Calculated properties

* film of iron platinum (101) (P4/mmm) on rubidium sulfide (111) (Fm-3m): r²SCAN+rVV10 shortest interfacial contact distance 2.43 angstrom, interface dipole (ID) 4.15 eV
* R-3m Sr3V2O8(0001) on P63/mmc Al5C3N(0001): r²SCAN+rVV10 with HSE06 band edges band offset VBM(Sr3V2O8) − VBM(Al5C3N) -3.24 eV, band offset CBM(Sr3V2O8) − CBM(Al5C3N) -0.311 eV